Simulation summary

According to HSE06, the H(i)–B(Si) pair in disilicon dinitride oxide (space group Cmc2_1) (charge state -1, total spin 1/2, approximate point group C1) (remark: this charge is never the stable one) has a total net spin on boron atoms of 0.00 electrons, a total net spin on hydrogen atoms of 0.85 electrons, a total net spin on nitrogen atoms of 0.08 electrons, a total net spin on oxygen atoms of 0.06 electrons and a total net spin on silicon atoms of 0.00 electrons.
At the scalar-relativistic MP2 level, the Cr–Br pair (neutral atoms, isolated) (lowest electronic state found, unrestricted calculation) (remark: less sure, as one determinant describes the pair poorly; unlike r2SCAN's) shows a twice the total spin projection (2S_z) at 1.1 Å of 1.
According to r2SCAN+rVV10, the reaction N-H* + ZrCl4 → N-ZrCl3* + HCl (first ligand exchange) on α-cristobalite SiO2(101) with a surface NH2 density of 4.9 nm⁻² (A_cell = 1.63 nm²) (remark: the surface is metastable, as it has a lower form) has a TS bond length of the new Zr-N bond of 2.22 Å, a TS bond length of the scissile N-H bond of 1.44 Å, a TS bond length of the scissile Zr-Cl bond of 4.00 Å and a lower bound on the imaginary frequency of the transition state of 363 cm⁻¹.
At the r2SCAN+rVV10 level, HfI4 adsorbed on a full inhibitor layer of trimethoxy(propyl)silane (bound by Si(nPr)(OMe)3 → SiC5H13O2* + CH2O* + ½ H2; 2.0 per nm²) on bare W(110) (1.48 nm² cell) shows a nearest-neighbor distance from the molecule's I to inhibitor H of 3.06 Å, a height of the precursor Hf atom above the topmost heavy atom of the undisturbed layer of 1.1 Å and a Bader net charge of the adsorbate of -0.11 e.
According to scalar-relativistic CCSD(T), the Na–Tc pair (neutral atoms, isolated) (lowest-energy state found, zero impact parameter, as a function of c.m. collision energy) (remark: not checked against measurements; less sure, as one determinant describes the pair poorly) has a minimum interatomic separation R_min in a collision at 1 eV of 2.083 Å, a minimum interatomic separation R_min in a collision at 3 eV of 1.850 Å and a minimum interatomic separation R_min in a collision at 300 eV of 0.702 Å.
According to r2SCAN on r2SCAN+rVV10 geometries, intact adsorbed Hf(NMe2)4 on (111)-oriented CoSi2 with a bare surface ending in the atomic planes Si, Co, Si (adsorbate coverage of 0.91 per nm²) has an electron work function (EWF) with adsorbate of 3.31 eV.
At the HSE06 on r2SCAN+rVV10 geometries level, P21/c ZrO2 with 3.12% of the cations replaced by Te (fully relaxed, single Zr31TeO64 SQS) (remark: not checked against measurements) shows a highest occupied state relative to that of the ferroelectric Pca2_1 phase (anion alignment) of -0.07 eV and a CBO with respect to the polar Pca21 phase, aligned at the anions of -0.26 eV.
According to ωB97M(2)//PBE0-D3(BJ), the gas-phase reaction Si(NMe2)3(OAc) → Si(NMe2)3 + OAc (remark: not checked against measurements) has a bond dissociation enthalpy at 298 K of 525.3 kJ mol⁻¹.
At the r2SCAN+rVV10 level, wurtzite AlN with Y on 33.3% of the cation sites ((0001) film at +3% biaxial strain, one quasi-random Al32Y16N48 cell) (remark: this method missed its lab check) shows an optical dielectric constant normal to the c-axis of 5.22 and an electronic dielectric constant along [0001] of 5.30.
According to ωB97M-V/C-PCM//B3LYP-D4, the aqueous cleavage of the Si-O bond of SiF2-O in the ring SiF2O(SiH2O)3 (a cluster model of SiO2) by HF with H3O⁺ (3 further explicit waters, etchant at 1 mol/L, its parts already together, associative path) (remark: this method missed its lab check; in ωB97M-V/SMD it lies below a neighboring minimum, so is no barrier from that side) has a ΔG(separated reactants → TS2) at 25 °C (H transfer) of 60.1 kJ mol⁻¹ and a ΔG(TS3, Si–O cleavage) vs. separated reactants at 25 °C of 46.6 kJ mol⁻¹.
According to r2SCAN+rVV10, AlCl3 on F-terminated Si(111), all top-layer Si dangling bonds capped by F (molecular adsorption, coverage 0.87 nm⁻²) (remark: an idealized termination) has an adsorption-induced change in vacuum level, ΔE_vac of 0.73 eV.
According to ωB97M-V/SMD//B3LYP-D4, the first saddle point along the reaction coordinate for Ga–As cleavage by OH⁻ in water (GaAs modeled as a Ga(OH)2(H2O)-AsH2 cluster) (1 further explicit water, etchant at 1 mol/L, hydrolysis; at this point: Ga-O forms and Ga-As breaks) has a Wiberg bond order between the central Ga and the leaving As of 0.17, an IAO atomic charge at the Ga centre of 1.30 e, a leaving-arsenic IAO charge of -0.67 e and a Wiberg bond index (WBI) for the incipient Ga–O bond of 0.38.
According to ωB97M-V//ωB97X-D3(BJ), gaseous Mn(MeCp)(CO) (name: carbonyl(methylcyclopentadienyl)manganese) has a ΔE for cation relaxation from the neutral equilibrium structure of -0.46 eV.
According to PBEsol ΔSCF on r2SCAN+rVV10 geometries, a surface O atom (bonded to 2 Ti, and to Mo of the adsorbate; level with the adsorbate-free surface's top heavy atom; one of 2 alike) beside the adsorbed product of the step MoO2Cl2 → MoO2Cl* + Cl* on bare rutile TiO2(110) (coverage 0.87 per nm²) (remark: its lab check passed, but had no case like this; the product may have lower forms) has an O 1s BE (vs. E_vac of the adsorbate-free surface, one-point calibration to experiment) of 536.05 eV and a ΔBE(O 1s) vs. the substrate peak of -0.06 eV.
At the r²SCAN level, the Mg(Si)–C(Si) pair in beta-silicon nitride (charge -1, C1 symmetry, local vibrational mode: the 2nd highest of 3 found about its light atoms) (remark: further local modes may be missing) shows a harmonic vibrational frequency of 1207 cm⁻¹, a vibrational frequency in the harmonic approximation with the defect's C labelled as ¹³C rather than ¹²C of 1186 cm⁻¹ and a harmonic vibrational frequency with one ¹⁴N atom 1.40 Å from the defect's C replaced by ¹⁵N of 1202 cm⁻¹.
At the ωB97M-V/C-PCM//B3LYP-D4 level, the aqueous HF + Ti(OH)3(NHTi(OH)3) reaction that gives Ti(OH)3(NH2) + TiF(OH)3 (1 M in pure H2O, no dissociation, no explicit solvent waters) (remark: checked against only a few measurements) shows a ΔG at 25 °C of -127.6 kJ mol⁻¹.
At the HSE06 ΔSCF on r2SCAN+rVV10 geometries level, a surface O atom (bonded to 2 Al, and to Al of the adsorbate; accepting an H bond from O; level with the adsorbate-free surface's top heavy atom) beside the adsorbed product of the step O-AlMe2* + O3 → O-AlMe(OOOMe)* (earlier: AlMe3 monomer binds at O-H and loses Me as CH4) on hydroxylated α-Al2O3(0001), with 15.3 bridging OH per nm² (coverage 0.73 per nm²) (remark: its lab check passed, but had no case like this; the product may have lower forms) shows an O 1s BE (vs. E_vac of the adsorbate-free surface, one-point calibration to experiment) of 533.85 eV and a ΔBE(O 1s) vs. the substrate peak of -0.31 eV.
According to CCSD(T)//ωB97X-D3(BJ), the gas-phase reaction NH3 + cyclo[NHSiH2NHSiH2] → NH2SiH2NHSiH2NH2 (second reactant: a molecular model of a silazane ring of two Si; surface modeled: silicon nitride) (remark: not checked against measurements; a structure keeps a stray imaginary mode) has a ΔH‡(298 K) relative to separated reactants on the singlet surface of 64.8 kJ mol⁻¹.
At the r2SCAN on r2SCAN+rVV10 geometries level, the reaction Si-C + H2O → Si-OH + H-C of one molecule with one Si-C bond in hydrogenated a-SiC containing 42 atom % H (Si40C44H60 supercell) (at one typical 1.88 Å bond of the attacked SiC4 unit, leaving-group C attached to 2 H and 2 Si, its other bonds at 107°, 108° and 111° to this one) (remark: not checked against measurements; the glass is a bond-switching model) shows an energy of the pre-reaction complex relative to the gas-phase molecule and the bare glass of -0.25 eV.
At the r²SCAN level, the Re-doped (10-12)[1-210] symmetric tilt GB in hcp Ru (substitutional at a Ru site 1.9 Å from the GB plane, one solute per 0.69 nm²) (remark: this method missed its lab check) shows an E_seg relative to a substitutional site in bulk Ru (negative if bound) of -0.01 eV.
According to PBEsol on HSE06 geometries, the model's 37 Al atoms bonded to four O in the amorphous Al2O3 in a stack of Al2O3/In0.5Ga0.5As(110) stack (remark: atoms' shifts narrowly missed their lab check; one small model of the interface; the alloy is an ordered stand-in; the frozen core made Al's shifts 12% off in test molecules) has a mean initial-state ΔBE(Al 2p) relative to the a-Al2O3 interior average of -0.09 eV, a lowest initial-state contribution to the aluminum 2p chemical shift from the mean peak position inside the amorphous Al2O3 of -1.21 eV and a highest initial-state Al 2p CLS from the average line in the interior of the amorphous Al2O3 of 0.50 eV.
At the ωB97M(2)//PBE0-D3(BJ) level, the gas-phase reaction ZnMe2 + H2S → ZnMe(SH) + CH4 (remark: not checked against measurements) shows a heat of reaction at 298 K (ΔH, negative if exothermic) of -109.7 kJ mol⁻¹.
According to ωB97M-V//ωB97X-D3(BJ), the gas-phase F-loss channel [OsOF2]⁺ → [OsOF]⁺ + F (remark: not checked against measurements; a ground state's spin is unsure; spin-contaminated) has a dissociation energy at 0 K of 4.39 eV.
According to r2SCAN ΔSCF on r2SCAN+rVV10 geometries, a surface Ge atom (bonded to 4 Ge; 2.9 Å below the surface's top heavy atom; one of 9 alike) of Ge(111) with a full monolayer of Cl, one bound to each top Ge atom (remark: a 3p hole stands in for the 3d one) has a Ge 3d5/2 XPS binding energy on the vacuum scale with single-line experimental calibration of 35.36 eV, a ΔBE(Ge 3d5/2) vs. the substrate peak of -0.09 eV, an initial-state Ge 3d5/2 chemical shift referenced to the substrate signal of -0.13 eV and a core-hole screening contribution to the Ge 3d5/2 BE shift relative to the substrate signal of 0.04 eV.